First-principles data

| Crystal | System | Functional | Remark | Result |
|---|---|---|---|---|
| bare Rh(111) substrate | ordered monolayer of the phosphonic acid C7H9O3P (R-PO(OH)2 → RPO3H* + ½ H2, R = benzyl) | optB88-vdW on rev-vdW-DF2 geometries | this kind of calculation missed its lab check | packing density with the lowest energy per molecule (out of 3.22, 4.02 and 4.6) 3.22 molecules/nm² |
| bare Au(111) substrate | ordered monolayer of the amine C4H11N (R-NH2 → RNH2*, R = butyl) | r2SCAN+rVV10 on rev-vdW-DF2 geometries | this kind of calculation missed its lab check; without the herringbone reconstruction; at one density or more, not every molecule is bonded to the surface | packing density with the lowest energy per molecule (out of 3.92, 4.58 and 5.49) 3.92 molecules/nm² |
| bare AlN(10-10) | ordered monolayer of the thiol C7H8S (R-SH → RS* + H*, R = benzyl, H* on a surface anion) | rev-vdW-DF2 | this kind of calculation missed its lab check | packing density with the lowest energy per molecule (out of 2.59, 3.24 and 4.32) 2.59 molecules/nm² |
| bare rutile SnO2(110) | ordered monolayer of the phosphonic acid C10H6F17O3P (R-PO(OH)2 → RPO3H* + H*, R = 1H,1H,2H,2H-perfluorodecyl, H* on a surface anion) | optB88-vdW on rev-vdW-DF2 geometries | this kind of calculation missed its lab check; sensitive to the slab's thickness; at one density or more, a proton has passed between the heads, so the equation gives their average form; at one density or more, protons moved, so the layer isn't quite the equation's product | packing density with the lowest energy per molecule (out of 1.86, 2.33 and 3.11) 2.33 molecules/nm² |
| bare WC(0001), ending in W | ordered monolayer of the carboxylic acid C7H6O2 (R-COOH → RCOO* + ½ H2, R = phenyl) | BEEF-vdW on rev-vdW-DF2 geometries | this kind of calculation missed its lab check; at one density or more, a carboxylate has bent over, and binds through its carbon too; at one density or more, a ring has leant over, and binds through its carbons | packing density with the lowest energy per molecule (out of 3.42, 3.9 and 4.55) 4.55 molecules/nm² |
| uncovered (10-10) surface of hexagonal wurtzite-type ZnO | ordered monolayer of C6H6O (R-OH → RO* + H*, R = phenyl, H* on a surface anion) | optB88-vdW on rev-vdW-DF2 geometries | this kind of calculation missed its lab check | packing density with the lowest energy per molecule (out of 2.39, 2.98 and 3.98) 2.98 molecules/nm² |
| bare rutile TiO2(110) | ordered monolayer of the sulfonic acid C6H6O3S (R-SO3H → RSO3* + H*, R = phenyl, H* on a surface anion) | optB88-vdW on rev-vdW-DF2 geometries | this kind of calculation missed its lab check; sensitive to the slab's thickness; at one density or more, not every molecule is bonded to the surface; at one density or more, protons moved, so the layer isn't quite the equation's product | packing density with the lowest energy per molecule (out of 2.61, 3.49 and 5.23) 2.61 molecules/nm² |
| unfunctionalized ZrN(100) | ordered monolayer of the phosphonic acid C4H11O3P (R-PO(OH)2 → RPO3H* + ½ H2, R = butyl) | optB88-vdW on rev-vdW-DF2 geometries | this kind of calculation missed its lab check | packing density with the lowest energy per molecule (out of 3.18, 3.82 and 4.77) 4.77 molecules/nm² |
| bare Al(111) substrate | ordered monolayer of the sulfonic acid C12H26O3S (R-SO3H → RSO3* + ½ H2, R = dodecyl) | rev-vdW-DF2 | this kind of calculation missed its lab check | packing density with the lowest energy per molecule (out of 3.63, 4.15 and 4.84) 3.63 molecules/nm² |
| bare RuAl(110) | ordered monolayer of the phosphonic acid C2H7O3P (R-PO(OH)2 → RPO3H* + ½ H2, R = ethyl) | optB88-vdW on rev-vdW-DF2 geometries | this kind of calculation missed its lab check; r2SCAN+rVV10's magnetism here may be an artefact | packing density with the lowest energy per molecule (out of 3.19 and 3.99) 3.99 molecules/nm² |
| bare m-WO3(001) surface | ordered monolayer of the carboxylic acid C7H5F9O2 (R-COOH → RCOO* + H*, R = 1H,1H,2H,2H-perfluorohexyl, H* on a surface anion) | BEEF-vdW on rev-vdW-DF2 geometries | this kind of calculation missed its lab check; at one density or more, protons moved, so the layer isn't quite the equation's product | packing density with the lowest energy per molecule (out of 1.84 and 3.69) 3.69 molecules/nm² |
| bare NiAl(110) | ordered monolayer of the thiol C12H23F3S (R-SH → RS* + ½ H2, R = 12,12,12-trifluorododecyl) | BEEF-vdW on rev-vdW-DF2 geometries | this kind of calculation missed its lab check | packing density with the lowest energy per molecule (out of 2.89, 3.46 and 4.33) 3.46 molecules/nm² |
| bare β-Ga2O3(010) | ordered monolayer of the sulfonic acid C4H10O3S (R-SO3H → RSO3* + H*, R = butyl, H* on a surface anion) | BEEF-vdW on rev-vdW-DF2 geometries | this kind of calculation missed its lab check | packing density with the lowest energy per molecule (out of 1.46, 2.91 and 4.37) 1.46 molecules/nm² |
| unfunctionalized GaN(10-10) | ordered monolayer of the carboxylic acid C12H22O2 (R-COOH → RCOO* + H*, R = undec-10-enyl, H* on a surface anion) | r2SCAN+rVV10 on rev-vdW-DF2 geometries | this kind of calculation missed its lab check | packing density with the lowest energy per molecule (out of 2.43, 3.04 and 4.06) 3.04 molecules/nm² |
| bare tetragonal SrTiO3(001), SrO-ended | ordered monolayer of the phosphonic acid C4H11O3P (R-PO(OH)2 → RPO3H* + H*, R = butyl, H* on a surface anion) | rev-vdW-DF2 | this kind of calculation missed its lab check; at one density or more, protons moved, so the layer isn't quite the equation's product; at one density or more, includes a rearrangement of the surface | packing density with the lowest energy per molecule (out of 2.2, 3.3 and 4.95) 2.20 molecules/nm² |
| bare Ta(110) | ordered monolayer of the carboxylic acid C3H6O2 (R-COOH → RCOO* + ½ H2, R = ethyl) | rev-vdW-DF2 | this kind of calculation missed its lab check; at one density or more, a carboxylate has bent over, and binds through its carbon too | packing density with the lowest energy per molecule (out of 3.72, 4.35 and 5.21) 3.72 molecules/nm² |
| unfunctionalized TiN(100) | ordered monolayer of the phosphonic acid C11H26NO3P (R-PO(OH)2 → RPO3H* + ½ H2, R = 11-aminoundecyl) | r2SCAN+rVV10 on rev-vdW-DF2 geometries | this kind of calculation missed its lab check | packing density with the lowest energy per molecule (out of 3.2, 3.74 and 4.48) 4.48 molecules/nm² |
| bare Ni(111) substrate | ordered monolayer of the amine C18H39N (R-NH2 → RNH2*, R = octadecyl) | BEEF-vdW on rev-vdW-DF2 geometries | this kind of calculation missed its lab check | packing density with the lowest energy per molecule (out of 3.85, 4.81 and 5.5) 3.85 molecules/nm² |
| bare Ir(111) | ordered monolayer of the phosphonic acid C18H39O3P (R-PO(OH)2 → RPO3* + H2, R = octadecyl) | optB88-vdW on rev-vdW-DF2 geometries | this kind of calculation missed its lab check | packing density with the lowest energy per molecule (out of 3.93, 4.49 and 5.24) 4.49 molecules/nm² |
| unfunctionalized RuO2(110) | ordered monolayer of the phosphonic acid C18H39O3P (R-PO(OH)2 → RPO3H* + H*, R = octadecyl, H* on a surface anion) | BEEF-vdW on rev-vdW-DF2 geometries | this kind of calculation missed its lab check; r2SCAN+rVV10's magnetism here may be an artefact; at one density or more, not every molecule is bonded to the surface; at one density or more, protons moved, so the layer isn't quite the equation's product; at one density or more, without spin, though the layer may be magnetic; at one density or more, a proton has passed between the heads, so the equation gives their average form | packing density with the lowest energy per molecule (out of 2.55, 3.4 and 5.1) 2.55 molecules/nm² |
| bare m-HfO2(-111) surface | ordered monolayer of the phosphonic acid C7H9O3P (R-PO(OH)2 → RPO3H* + H*, R = benzyl, H* on a surface anion) | BEEF-vdW on rev-vdW-DF2 geometries | this kind of calculation missed its lab check; at one density or more, a proton has passed between the heads, so the equation gives their average form; at one density or more, protons moved, so the layer isn't quite the equation's product | packing density with the lowest energy per molecule (out of 2.29 and 4.58) 2.29 molecules/nm² |
| bare MgO(100) | ordered monolayer of the amine C10H6F17N (R-NH2 → RNH2*, R = 1H,1H,2H,2H-perfluorodecyl) | optB88-vdW on rev-vdW-DF2 geometries | this kind of calculation missed its lab check | packing density with the lowest energy per molecule (out of 2.84, 3.25 and 3.79) 2.84 molecules/nm² |
| bare Pt(111) substrate | ordered monolayer of the thiol C11H25NS (R-SH → RS* + ½ H2, R = 11-aminoundecyl) | rev-vdW-DF2 | this kind of calculation missed its lab check | packing density with the lowest energy per molecule (out of 3.75, 4.28 and 5) 3.75 molecules/nm² |